According to ωB97M-V/SMD//B3LYP-D4, the third intermediate in the aqueous cleavage of the Ge-O bond of GeF3-OSi(OH)3 (a cluster model of a silicate of Ge) by acid hydrolysis with H3O⁺ (3 further explicit waters, etchant at 1 mol/L, associative path; at this point: adduct) has a Ge–O(leaving group) Wiberg bond index of 0.43, an IAO-derived charge of the germanium center of 1.86 e and an IAO atomic charge on the departing O atom of -0.85 e.